Calculated properties

A (100) slab of magnesium gallium vanadium oxide (MgGa2V3O8) (space group C2/m, #12) (outermost layer V2O4, subsurface Ga and, on the other side, outermost layer Ga, subsurface MgVO4) was studied in r²SCAN, where its average surface formation energy equals 1.26 J/m² and its average tensile surface stress (τ11 + τ22)/2 equals 1.1 N/m.
A S-on-Al antisite in magnesium aluminum sulfide (Mg2Al2S5) (space group P-3m1, #164) was studied in HSE, where its (-3/-2) thermodynamic transition level above the valence band edge equals 1.99 eV and its (-3/-2) thermodynamic transition level below the conduction band edge equals 0.95 eV.
The (100) surface of Y5Bi4Se (space group I4/m) (ending in YSe over YBi and, on the other side, ending in YBi over Bi) was studied in r2SCAN+rVV10, where its average surface formation energy equals 0.89 J/m² and its average tensile surface stress (τ11 + τ22)/2 equals 0.7 N/m.
Within r2SCAN with HSE06 band edges, a S vacancy in 6H-ZnS (Wyckoff 2b, x = 1/3, y = 2/3, z = 0.29, at the chemical potential limit most favourable to the defect) is found to have an E_form at the VBM (q = +2) of -1.20 eV, an E_form at the VBM (q = +1) of 0.84 eV, an E_form at the VBM (q = 0) of 2.03 eV, an E_form at the VBM (q = -1) of 4.99 eV and an E_form at the VBM (q = -2) of 7.99 eV.
Within r2SCAN with HSE06 band edges, a Nd-on-Al substitution in Al2Si2O7 (space group C2/c, #15) (remark: further charges may be stable; 4f levels left out) is found to have a (0/+1) thermodynamic transition level above the valence band edge of 1.75 eV, a donor ionization energy (0/+1) of 5.44 eV, a (-2/0) thermodynamic transition level above the valence band edge of 6.30 eV and a (-2/0) thermodynamic transition level below the conduction band edge of 0.89 eV.
Ca3SnBr8 (space group R-3m) was studied in r2SCAN+rVV10, where its energy of exfoliation equals 10.3 meV/Å², its exfoliation energy E_exf equals 54 meV atom⁻¹ and its monolayer ionization energy equals 6.57 eV.
A (101) slab of zirconium nickel silicide (ZrNi2Si2) (space group I4/mmm, #139) (outermost layer Ni, subsurface Si) was studied in r²SCAN, where its work function equals 4.95 eV.
A (0001) slab of intermetallic Nb2Zn3Al (space group R-3m, #166) (outermost layer Nb, subsurface Al) was studied in r²SCAN, where its work function equals 4.09 eV.
A (100) slab of magnesium iridium aluminum boride (Mg2Ir5AlB2) (space group P4/mbm, #127) (outermost layer B, subsurface Ir) was studied in r²SCAN, where its work function equals 5.13 eV.
A Ga-on-Si substitution complexed with a Sn-on-Si substitution in low quartz (SiO2) was studied in HSE (remark: the host may rearrange around Ga_Si–Sn_Si(+1)), where its complex binding energy (energy cost of separating the pair) for Ga_Si⁺¹ + Sn_Si⁰ -> (Ga_Si-Sn_Si)⁺¹ equals 0.17 eV.
A neutral Mo vacancy in calcium molybdenum oxide (Ca3MoO6) (space group R-3, #148) (under Mo-rich growth conditions, 3a site at x = 0, y = 0, z = 0) was studied in r²SCAN, where its defect formation energy equals 15.48 eV.
Within r2SCAN+rVV10, a disordered solid solution of Ge(Se0.25S0.75)2 (space group I-42d, #122) is found to have a mixing energy per atom (ΔE_mix) of 4.6 meV atom⁻¹, a solid-solution interaction parameter W of 0.037 eV per shared site, a calculated density of 3.65 g/cc and an excess volume relative to Vegard's law of 0.4 %.